DFT results

According to optB88-vdW//rev-vdW-DF2, Ir(CH2CHCH2)3* dissociation into Ir(CH2CHCH2)2* and CH2CHCH2* on Ir(211) with 7.7 preadsorbed CO per nm² (slab area 1.82 × 10⁻¹⁴ cm² per cell) (remark: the same calculation in rev-vdW-DF2 missed its lab check on clean surfaces' barriers; any barrier to entering the layer is left out) has a transition-state energy referenced to the vapour-phase reactant of -2.16 eV.